DFT results

compound; system; method; remark; result
Si on C's site near the interface of SiO2 on the polar faces of 4H-SiC; 0.4 Å into the 4H-SiC from interface 2, the C face, (000-1), of 4H-SiC against SiO2, at a site bonded to 4 Si; r²SCAN; "one site in one model; includes a wider rearrangement of the stack; not converged with the cell's size; the same calculation in HSE06 missed its lab check"; Hubbard U of the defect level, U_eff, with q = -1 as the middle charge state -1.73 eV
heavily In-doped 4H-SiC (P6_3mc) with 2.78% substitution on the C sublattice (1.3×10²¹ cm⁻³); ordered array of neutral impurities on hexagonal (h) sites, 4 nearest-neighbor Si, pure host's r2SCAN lattice, local symmetry 3m, spin-orbit coupling neglected; r²SCAN; "not checked against measurements; another form is close in energy, and other methods may prefer it"; "band velocity relative to the undoped band's (corrected for the array's band folding, valence band, at the level that one hole per dopant would reach) 0.91; retained unfolding weight (valence band, at the level for 1 hole per dopant) 76 %; share of the band on In (valence band, at the level that one hole per dopant would reach) 0.4 %; share of the band on the replaced atom before doping (valence band, at the level that one hole per dopant would reach) 2.1 %"
additional N atom in a-MoN; single-cell value without ZPE, topmost saddle of the optimal percolation path, neighbors Mo (1.86 Å), Mo (2.03 Å), Mo (2.26 Å); RPBE on rescaled r²SCAN geometries; "not checked against measurements; the glass itself settled at a saddle, which makes this unsure; one hop may have a higher saddle; the chain of hops may not join up in DFT; exchange with the host's own atoms wasn't searched, and may be easier; for H in metallic glasses such barriers are mostly above the measured ones; a learned potential made the glass"; overall activation barrier per atom for permeation from N2 in the gas phase 2.19 eV
amorphous InGaZnO4; "O atom (bonded to 3 In and 1 Zn; 3.75 Å from the defect) at interstitial H (charge +1; as a hydroxyl; nearest metals In at 2.5 Å, In at 2.7 Å, In at 2.7 Å, Ga at 2.7 Å and Ga at 2.8 Å)"; LAK on r²SCAN geometries; "such values missed their lab check; a learned potential made the glass"; C_Q(¹⁷O) -2.04 MHz